Simulation summary

Task: estimate the DFT (PBEsol) result for FePtMn2Ni4 (Amm2).
Answer: density 10.52 g/cm³, mean distance to the nearest neighbour 2.496 Å, lattice constant a 4.168 Å, lattice constant b 5.156 Å, lattice constant c 8.745 Å and mean distance from Ni to its 12 nearest neighbours 2.549 Å

Task: estimate the DFT (LDA) result for a neutral Tl vacancy (site 1 of 2) in ZnTl2I4 (P21, #4) (28-atom supercell, referenced to the pure elements) (remark: doubtful: it includes the strain energy of another functional's geometry).
Answer: defect formation energy 2.13 eV

Q: What does hybrid DFT (HSE06) give for ZnCaSe2 (Cmmm, #65)?
A: The mean electron mass is 0.23 electron masses.

Task: estimate the DFT (PBEsol) result for the (1 0 0) facet of bismuth indate (Pna21, #33) (11.9 Å thick film).
Answer: electron affinity 3.69 eV

Q: What does DFT (PBEsol) give for trizinc diantimonide (P-1, #2)?
A: The density of states within about 0.2 eV of the Fermi level is 0.041 states/eV per atom.

Q: What does MACE-MPA-0 (machine-learned potential) give for the (1 0 0) facet of AlCaSi (I41md, #109) (12.6 Å thick film)?
A: The surface energy is 0.84 J/m².

Task: estimate the DFT (r2SCAN) result for Ga8P2As4BiSb (I-42m).
Answer: density 5.449 g/cm³, mean distance to the nearest neighbour 2.466 Å, lattice constant a 5.751 Å, lattice constant c 23.04 Å, mean distance from Sb to its 4 nearest neighbours 2.599 Å and mean distance from Bi to its 4 nearest neighbours 2.652 Å

Q: What does r2SCAN+D3(BJ) give for a sheet of W3Mo2S7Se3 (Cm) (1 layer)?
A: The calculated band gap is 1.79 eV.

Q: What does DFT (LDA) give for Hg substituting for Al (next to 6 Al and 6 Ti) in TiAl2 (I41/amd) (1 in 16)?
A: The density of states within about 0.4 eV of the Fermi level is 0.473 states/eV per atom.

Task: estimate the DFT (PBEsol) result for a neutral O vacancy (4-fold site) in NbEuBa2O6 (I4/m, #87) (cell size N_atoms = 30).
Answer: density of states within about 0.4 eV of the Fermi level 0.816 states/eV per atom, spin polarisation near the Fermi level 99.88 %, net spin moment of the cell 20 μB and largest spin moment on one atom 6.443 μB

Q: What does SevenNet-0 (machine-learned potential) give for CsLaTe2 (P63/mmc)?
A: The bulk modulus is 20 GPa.

Task: estimate the DFT (PBEsol) result for neutral Ga on the Sc site in Ga2CuSc2 (P4/mbm, #127) (cell size N_atoms = 30).
Answer: density of states within about 0.4 eV of the Fermi level 0.623 states/eV per atom

Q: What does hybrid DFT (HSE06) give for AlAgSSe (Cc, #9)?
A: The volume is 23.0 Å³ per atom.

Q: What does DFT (r2SCAN) give for In substituting for Au in YbAu4 (C2/m) (1 in 24) (remark: doubtful: two programs disagree under PBEsol)?
A: The density of states within about 0.4 eV of the Fermi level is 3.010 states/eV per atom.

Task: estimate the r2SCAN+SOC result for a neutral Si vacancy (9-fold site) in La2PtSi2 (C2/m) (30-atom cell, from the pure elements) (remark: doubtful: it includes the strain energy of another functional's geometry).
Answer: defect formation energy 2.30 eV

Task: estimate the hybrid DFT (HSE06) result for the (0 0 1) facet of SnZrO4 (C2/c, #15) (7.6 Å thick film).
Answer: surface energy 1.14 J/m²

Task: estimate the hybrid DFT (HSE06) result for the (100) surface of SrRhGa3 (I4mm) (6.5 Å film).
Answer: density of states within about 0.2 eV of the Fermi level 0.525 states/eV per atom

Q: What does MEAM (force field) give for the (110) surface of Ni5Cu (P4/mmm) (6.9 Å film)?
A: The surface energy is 1.81 J/m².

Task: estimate the r2SCAN+SOC result for the (100) surface of CaMgIn (P4/nmm) (17.8 Å film) (remark: doubtful).
Answer: density of states within about 0.2 eV of the Fermi level 0.505 states/eV per atom

Q: What does WC give for neutral B on the Co site in Co2Rh3La2B4 (Fmmm, #69) (33-atom supercell, referenced to the pure elements) (remark: doubtful: it includes the strain energy of another functional's geometry)?
A: The defect formation energy is 1.68 eV.

Q: What does r2SCAN+SOC give for neutral Rh on the Si site in Rh5NbSi (P4/mmm, #123) (cell size N_atoms = 28)?
A: The density of states within about 0.4 eV of the Fermi level is 0.855 states/eV per atom.

Q: What does DFT (LDA) give for PtSnS2Se2 (Cm, #8)?
A: The mean electron mass is 0.38 electron masses.

Task: estimate the hybrid DFT (HSE06) result for InAl3Zn4Rh4Ir4 (P-42m, #111).
Answer: volume 13.8 Å³ per atom

Q: What does OFR2 give for a P atom occupying a C lattice site in ytterbium nickel borocarbide (I4/mmm, #139) (1/5 substitution)?
A: The density of states within about 0.4 eV of the Fermi level is 0.274 states/eV per atom.